First-principles data

With r2SCAN, we obtain for Al3CoMg (Pnma, No. 62) a real relative permittivity (n² − k²) at 633 nm of -1.5 and an imaginary part of the dielectric function at 633 nm of 23.
With r2SCAN+rVV10, we obtain for Bi2CuPdBa2 (P-6m2, No. 187) an imaginary part of the dielectric constant due to interband transitions at 3 eV of 7.2 and an imaginary part of the dielectric constant due to interband transitions at 5 eV of 5.7.
Calculations on ReKF6 (R-3m, No. 166) with r2SCAN yield an in-plane (ab) hole effective mass of 17 m_e and a hole eff. mass (c direction) of 27 m_e.
With r2SCAN+rVV10, we obtain for C26H19N3O6 (C2, No. 5) an elastic constant C11 of 28.8 GPa, an elastic constant C12 of 10.2 GPa, an elastic constant C13 of 9.8 GPa, an elastic constant C22 of 36.5 GPa, an elastic constant C23 of 4.8 GPa and an elastic constant C33 of 16.8 GPa.
With r2SCAN, we obtain for YPd7Ge2 (I4/mmm) a plasma frequency of 3.99 eV, an RMS Fermi velocity of 6.13 ×10⁵ m/s, a bulk resistivity × electron mean free path of 20.4 ×10⁻¹⁶ Ω m², a min. plasma freq. of 3.82 eV, a highest plasma frequency ω_p in any direction of 4.08 eV and a best-axis ρλ of 19.9 ×10⁻¹⁶ Ω m².
Calculations on nickel dinitrate (Pmn21, No. 31) with HSE06 yield a calculated min. direct gap of 4.71 eV.
With r2SCAN+rVV10, we obtain for AuCdRbS2 (P2/c, No. 13) a ΔE(VB1–VB2) of 0.29 eV.
Calculations on VPO4Cl (C2/c, No. 15) with r2SCAN+U shifted to the HSE06 gap yield a calculated blueshift of the absorption onset from the bandgap of 0.08 eV, a photon energy hν at the 10 per micron onset of direct absorption of 3.15 eV, a direct contribution to the absorption coefficient at 589 nm of 0.00 per μm and an ideal solar cell efficiency η (thickness L = 0.5 μm, direct absorption) of 7.1 %.
With r2SCAN, we obtain for Pb9K4 (P21/m, No. 11) a calculated E_gap of 0.47 eV.
With r2SCAN+rVV10, we obtain for C12H14AgN7O3 (C2/c, No. 15) a conduction-band effective mass at 8° from the a axis of 12 m_e, an effective electron mass at 8° to the ab-plane normal of 16 m_e and an electron effective mass along [010] of 37 m_e.
Calculations on KPbGaF6 (P312) with r2SCAN shifted to the HSE06 gap + spin-orbit coupling yield an ordinary refractive index at 589 nm of 1.55 and a c-axis refractive index at 589 nm of 1.51.
With r2SCAN, we obtain for NaZnRhF6 (P-31c) a mean atomic volume of 12.9 Å³/atom.
With r2SCAN+U, we obtain for Tl2CaFeF6 (I4/mmm) a mean atomic volume of 16.0 Å³/atom.
Calculations on C22H28CuN2O10 (P-1, No. 2) with r2SCAN+rVV10 yield a Bader partial charge averaged over N sites of -1.31 e, a Bader partial charge averaged over H sites of 0.06 e, a Bader partial charge averaged over Cu sites of 1.30 e, a Bader partial charge averaged over C sites of 0.53 e and a Bader partial charge averaged over O sites of -1.20 e.
Calculations on Zn2Ni3Sc2 (R-3m, No. 166) with r2SCAN yield an imaginary part of the dielectric constant due to interband transitions at 0.5 eV of 63, an imaginary part of the dielectric constant due to interband transitions at 0.75 eV of 44, an imaginary part of the dielectric constant due to interband transitions at 1 eV of 34, an imaginary part of the dielectric constant due to interband transitions at 1.25 eV of 19, an imaginary part of the dielectric constant due to interband transitions at 1.5 eV of 15 and an imaginary part of the dielectric constant due to interband transitions at 2 eV of 20.
Calculations on WScYO6 (P-31c, No. 163) with r2SCAN yield a Bader volume averaged over Y sites of 12.9 Å^3, a Bader volume averaged over Sc sites of 8.3 Å^3, a Bader volume averaged over W sites of 8.5 Å^3 and a Bader volume averaged over O sites of 14.2 Å^3.
With r2SCAN, we obtain for Au3NiTi8 (P4/mmm, No. 123) a net magnetic moment μ of 0.00 μB per atom.
Calculations on Mg4Cu2Ga5 (P2/m) with r2SCAN yield a real relative permittivity (n² − k²) at 633 nm of -24 and an imaginary part of the dielectric function at 633 nm of 24.
With r2SCAN+rVV10, we obtain for the 121Sb nuclear gamma resonance (NGR) spectrum of SbAs3Se6 (P21/m, No. 11) a Sb IS vs. InSb of -5.74 mm/s, a Sb quadrupole coupling constant of 5.91 mm/s, an electric field gradient (EFG) V_zz at antimony nuclei of -13.5 ×10²¹ V/m² and an EFG asymmetry parameter η at the Sb site of 0.53.
Calculations on AgNaRb2F6 (Fm-3m, No. 225) with r2SCAN shifted to the HSE06 gap yield a long-wavelength refractive index of 1.62, an electronic dielectric constant of 2.61, a n(589 nm) of 1.67, an Abbe number (ν_d) of 12, a photon energy hν at the 1 per micron onset of direct absorption of 2.92 eV and a calculated blueshift of the absorption onset from the bandgap of 0.08 eV.
Calculations on K2PI5 (I4mm, No. 107) with r2SCAN+rVV10 yield an electric field gradient (EFG) V_zz at potassium nuclei of -0.168 ×10²¹ V/m², an EFG asymmetry parameter η at the K site of 0.09, a modulus of the potassium nuclear quadrupole coupling e²Qq/h of 0.246 MHz, a highest NQR transition frequency for K of 0.123 MHz, an electric field gradient (EFG) V_zz at phosphorus nuclei of -2.99 ×10²¹ V/m² and an EFG asymmetry parameter η at the P site of 0.00.
With r2SCAN, we obtain for GaIr2TiLa (I-4m2, No. 119) a La 5d PDOS at E_F (states/eV/La atom) of 0.76, a La 4f PDOS at E_F (states/eV/La atom) of 0.090, a Ti 3d PDOS at E_F (states/eV/Ti atom) of 1.03, an Ir 5d PDOS at E_F (states/eV/Ir atom) of 0.37, a Ga 4s PDOS at E_F (states/eV/Ga atom) of 0.063 and a Ga 4p PDOS at E_F (states/eV/Ga atom) of 0.51.
With r2SCAN, we obtain for InZnAu14 (P4/mmm, No. 123) a mean atomic volume of 17.5 Å³/atom.
With r2SCAN, we obtain for AlGa2Sr2 (C2/m, No. 12) a ρλ along the worst axis of 76.8 ×10⁻¹⁶ Ω m².